Computed values

Task: estimate the r2SCAN+rVV10 result for a gain peak (mostly the rock of CH3 bonded to N; the lower in wavenumber of 2 such) in the infrared difference spectrum (after less before, reacting groups only, field normal to the surface, 20 cm-1 line width) of the step O-SiMe3* + Sn(NMe2)4 → O-Sn(NMe2)3* + SiMe3(NMe2) (earlier: SiMe3(NMe2) binds at O-H and loses NMe2 as HNMe2) on α-cristobalite SiO2(101) surface with 4.9 single silanol groups per nm² (1.6 nm² cell) (remark: such values missed their lab check in r2SCAN+rVV10; the product may have lower forms).
Answer: harmonic vibrational frequency 1110 cm^-1